* ZrMgLa₂O₆ (R-3, #148): DFT-HSE06 computed electronic band gap 6.0 eV
* Fe₄NiZnO₈ (R3m, #160): DFT-HSE06 computed electronic band gap 2.8 eV; vs experiment: Ni0.5Zn0.5Fe2O4 (alloy, Fd-3m): optical gap = 1.98 eV (ceramic, direct, sintered at 900 C)